Calculated properties

Ag substituting for Cu at the Σ5 (310)[001] symmetric tilt grain boundary in fcc Cu, one Ag atom per 0.20 nm² of boundary, pulled along its normal at 0 K with the lateral lattice held, 40-site bicrystal 3.6 Å across at its narrowest with boundaries 12 Å apart, strain counted from the clean bicrystal's length, tension positive by RPBE => stress along the loading direction at 0% strain -1.1 GPa, stress along the loading direction at 3% strain 2.9 GPa, stress along the loading direction at 6% strain 6.2 GPa, stress along the loading direction at 9% strain 8.6 GPa, stress along the loading direction at 12% strain 10.8 GPa, stress along the loading direction at 15% strain 12.3 GPa